Calculated properties

DFT (r2SCAN) gives Co [Fm-3m] a Debye characteristic temperature from elastic data of 520.5 K. Experiment gives it a Debye temperature of 410 K (cubic).